| compound | case | functional | remark | dissociation energy (T = 0 K) [eV] |
|---|---|---|---|---|
| the gas-phase dissociation BCl2(NMe2)⁺ → BCl(NMe2) + Cl⁺ | - | ωB97M-V//ωB97X-D3(BJ) | not checked against measurements | 9.13 |
| gas-phase reaction CF2Cl⁻ → CFCl⁻ + F | - | ωB97M-V//ωB97X-D3(BJ) | not checked against measurements | 5.01 |
| gas-phase fragmentation of the RuF(CO)⁻ anion to F⁻ and neutral Ru(CO) | - | ωB97M-V//ωB97X-D3(BJ) | not checked against measurements | 3.17 |
| gas-phase dissociation TiCl3(NEtMe)⁺ → TiCl3⁺ + NEtMe | - | ωB97M-V//ωB97X-D3(BJ) | not checked against measurements; the ion is at best metastable | 3.42 |
| gas-phase dissociation Ga(OMe)3⁺ (rearranged) → Ga(OMe)2 + OCH3⁺ (rearranged) | - | ωB97M-V//ωB97X-D3(BJ) | not checked against measurements | 1.93 |
| loss of CH3 from gas-phase CH3CF2⁺ to form CF2⁺ | parent molecule: 1,1-difluoroethyl radical | ωB97M-V//ωB97X-D3(BJ) | not checked against measurements | 6.27 |
| gas-phase dissociation SnMe2(NMe2)⁻ → SnMe(NMe2)⁻ + CH3 | - | ωB97M-V//ωB97X-D3(BJ) | not checked against measurements | 2.51 |
| the gas-phase dissociation HfCl2(OH)⁺ → HfCl(OH)⁺ + Cl | - | ωB97M-V//ωB97X-D3(BJ) | not checked against measurements | 4.88 |